Simulation summary

Formula; System; Method; Remark; Result
gaseous SiMe3Cl; name: chlorotrimethylsilane; binary-encounter-Bethe (BEB) theory on Hartree-Fock orbitals with an ωB97M-V threshold; this method missed its lab check; σ_max (total electron-impact ionization) 15.0 Å²
gaseous MoOS2; name: oxodisulfidomolybdenum; binary-encounter-Bethe (BEB) theory on G0W0 levels//ωB97X-D3(BJ); not checked against measurements; "σ_max (total electron-impact ionization) 14.4 Å²; incident electron energy at maximum ionization cross section 66 eV"
gaseous YH(NMe2)2; name: bis(dimethylamido)hydridoyttrium; binary-encounter-Bethe (BEB) theory on Hartree-Fock orbitals with an ωB97M-V threshold; not checked against measurements; "σ_max (total electron-impact ionization) 20.8 Å²; incident electron energy at maximum ionization cross section 73 eV"
gaseous Si(OH)(OMe)3; name: hydroxytrimethoxysilane; binary-encounter-Bethe (BEB) theory on Hartree-Fock orbitals with an ωB97M-V threshold; this method missed its lab check; σ_max (total electron-impact ionization) 16.7 Å²
gaseous GaMe(OH); name: hydroxo(methyl)gallium; binary-encounter-Bethe (BEB) theory on G0W0 levels//ωB97X-D3(BJ); this method missed its lab check; σ_max (total electron-impact ionization) 8.68 Å²
gaseous CHBr3; name: tribromomethane; binary-encounter-Bethe (BEB) theory on G0W0 levels//ωB97X-D3(BJ); this method missed its lab check; σ_max (total electron-impact ionization) 15.0 Å²
gaseous Co(CO)2(NO); name: dicarbonyl(nitrosyl)cobalt; binary-encounter-Bethe (BEB) theory on G0W0 levels//ωB97X-D3(BJ); "not checked against measurements; spin-contaminated"; "σ_max (total electron-impact ionization) 13.2 Å²; incident electron energy at maximum ionization cross section 101 eV"
gaseous GeMe3(Me-amd); name: (N,N'-dimethylacetamidinato)trimethylgermane; binary-encounter-Bethe (BEB) theory on G0W0 levels//ωB97X-D3(BJ); this method missed its lab check; σ_max (total electron-impact ionization) 29.9 Å²
gaseous GaMe(AsH3); name: (arsine)(methyl)gallium; binary-encounter-Bethe (BEB) theory on G0W0 levels//ωB97X-D3(BJ); this method missed its lab check; σ_max (total electron-impact ionization) 12.8 Å²
gaseous MnF; name: manganese monofluoride; binary-encounter-Bethe (BEB) theory on G0W0 levels//ωB97X-D3(BJ); not checked against measurements; "σ_max (total electron-impact ionization) 5.14 Å²; incident electron energy at maximum ionization cross section 96 eV"
gaseous Ru(allyl)(CO); name: (allyl)(carbonyl)ruthenium; binary-encounter-Bethe (BEB) theory on G0W0 levels//ωB97X-D3(BJ); not checked against measurements; "σ_max (total electron-impact ionization) 18.8 Å²; incident electron energy at maximum ionization cross section 74 eV"
gaseous LiCl; name: lithium chloride; binary-encounter-Bethe (BEB) theory on G0W0 levels//ωB97X-D3(BJ); this method missed its lab check; σ_max (total electron-impact ionization) 6.48 Å²